GGA-PBE gives L10 PdFe (remark: without LO-TO splitting) a highest phonon wavenumber at q = 0 (without LO–TO splitting) of 234 1/cm.